1. MeSH adsorbed on Si(111), with one H on each top Si atom, 0.87 intact molecules per nm²: r²SCAN+rVV10 minimum non-bonding separation of adsorbate S from surface H 3.05 angstrom, largest change in C-H bond length on adsorption 0.002 angstrom, largest change in S-C bond length on adsorption -0.001 angstrom, largest change in S-H bond length on adsorption 0.000 angstrom